crystal & case & functional & remark & stable charge state at the a-InGaZn$_4$O$_7$ VBM [e] & thermodynamically stable charge state for E$_F$ at the a-InGaZn$_4$O$_7$ CBM [e] \\
\hline
gallium substituting for hafnium near the interface of amorphous HfO$_2$ on amorphous InGaZn$_4$O$_7$ & at a depth of 6.0 Å in amorphous HfO$_2$ from interface 2, 6-fold coordinated by O & TASK & one site in one model; shallow levels aren't counted & 1 & -1 \\